Simulation summary

1. α-cristobalite SiO2(101) with 4.9 NH2 per nm², etch step (*O)3Si(NH2) + HF(g) + HF(g) → (*O)2SiF(NH2) + *OH + HF(g) (HF breaking the Si-O back bond, with a second HF as the proton's relay), 1.63 nm² cell: transition-state theory on rev-vdW-DF2//r2SCAN+rVV10 (remark: r2SCAN+rVV10 missed its lab check on barriers; a higher saddle may lie on the way; the products lie above the transition state; the surface is metastable, as it has a lower form; this method's largest rise lies between other states) log base 10 of the per-second reaction rate constant of the adsorbed species at 25 °C -11.7, log base 10 of the per-second reaction rate constant of the adsorbed species at 250 °C -1.5, log base 10 of the per-second reaction rate constant of the adsorbed species at 600 °C 4.0